- Mg3Sc4Al (P4/mmm), neutral Sc-on-Al antisite, 32-atom cell: vdW-DF2 near-Fermi-level density of states (DOS, window half-width ≈ 0.4 eV) 1.158 states/eV per atom
- perovskite LaO3Ti (#62), F(O) (5-fold site), 4.17% F doping: SG4 near-Fermi-level density of states (DOS, window half-width ≈ 0.4 eV) 0.503 states/eV per atom